DFT results

With PBEsol on HSE06 geometries, we obtain for a defect pair of a missing silicon atom and a sulfur-on-oxygen substitution (V_Si–S_O) in alpha-quartz silicon(IV) oxide (P3₂21, trigonal) (charge +1, spin 1/2, about C1 symmetry, nucleus: O with 1 S at 1.59 Å and 1 Si at 1.66 Å, 1.59 Å from the atom with the most spin) (remark: this charge is never the stable one) an isotropic hyperfine parameter a for ¹⁷O of -0.17 MHz, an electron–nuclear dipolar coupling constant T for ¹⁷O (A∥ = A_iso + 2T) of -11.3 MHz, an e²qQ/h for ¹⁷O of -8.34 MHz and a spin density integrated over the atom's Voronoi cell of 0.065 electrons.

Calculations on a surface Hf atom (bonded to 4 O and 2 F, and to N of the adsorbate; 0.9 Å below the adsorbate-free surface's top heavy atom; one of 2 alike) beside intact adsorbed HfCp(NMe2)3 on HfO₂(001) (monoclinic, fluorinated, bridging F: 7.6 nm⁻²) (adsorbate coverage of 0.95 per nm²) with r2SCAN+rVV10 (remark: one of several forms of this termination; the surface is metastable, as it has a lower form) yield a distance from Hf to its nearest bonded O neighbour of 1.94 angstrom, a longest Hf–O bond length of 2.44 angstrom, a distance from Hf to its nearest bonded F neighbour of 2.10 angstrom, a longest Hf–F bond length of 2.16 angstrom and a surface–adsorbate Hf–N bond length of 2.34 angstrom.